Computed values

| compound | case | method | remark | metastable transition level ε(2+/1+) measured from the VBM [eV] | metastable transition level ε(1+/0) measured from the VBM [eV] | metastable transition level ε(0/1-) measured from the VBM [eV] |
|---|---|---|---|---|---|---|
| m-hafnium oxide | (H_{i}–N_{i}) defect complex | DFT-r2SCAN | H_i–N_i can rearrange into a lower defect | 1.45 | 1.07 | 2.90 |